When hexagonal Nb4GaGeC2 in P-6m2 is calculated with r2SCAN, the states at the Fermi level per eV per atom of its element (Nb 4d) is 0.50, the states at the Fermi level per eV per atom of its element (Ga 4s) is 0.028, the states at the Fermi level per eV per atom of its element (Ga 4p) is 0.16, the states at the Fermi level per eV per atom of its element (Ge 4s) is 0.032, the states at the Fermi level per eV per atom of its element (Ge 4p) is 0.29 and the states at the Fermi level per eV per atom of its element (C 2p) is 0.083.

We ran r2SCAN+rVV10 on monoclinic AgW2O2F9 in P2/c and found that its electron mass (along b) is 6.0 m_e and its electron mass (at 19° from [10−1]) is 14 m_e.

We ran r2SCAN on orthorhombic Sc5Mg4Co2 in Pbam and found that its volume is 21 Å³ per atom.

We ran r2SCAN+rVV10 on orthorhombic Ba3SbP in Cmmm and found that its volume is 41 Å³ per atom.